With r2SCAN+rVV10, we obtain for Cl-substituted a-HfO$_{2}$ (initially bare, 7.5 O nm⁻² replaced, 2 Cl for each) (1.20 nm² cell) (remark: a rebuilt layer, which a real surface needn't reach; one patch of a glass that a learned potential made; the slab may be too thin) a mean Bader charge before the modification (lifted surface Hf bonded to 6 Cl of the added atoms) of 2.67 e and a mean Bader charge after the modification (lifted surface Hf bonded to 6 Cl of the added atoms) of 2.46 e. Calculations on F-substituted β-Si$_{3}$N$_{4}$(10$\bar{1}$0) (1.5 N nm⁻² removed from the bare surface, 3 F added per N removed) (1.32 nm² cell) with r2SCAN+rVV10 (remark: a rebuilt layer, which a real surface needn't reach) yield a mean Bader charge before the modification (surface Si bonded to 1 F of the added atoms) of 3.15 e, a mean Bader charge after the modification (surface Si bonded to 1 F of the added atoms) of 3.25 e, a mean length of the intact back bonds to N before the modification (surface Si bonded to 1 F of the added atoms) of 1.727 Å and a mean length of the intact back bonds to N after the modification (surface Si bonded to 1 F of the added atoms) of 1.710 Å.